DFT results

formula & method & remark & bond dissociation energy at 0 K [eV] \\
\hline
gas-phase dissociation PH2Me → PHMe + H & PBE0-D3(BJ)//ωB97X-D3(BJ) & not checked against measurements & 3.29 \\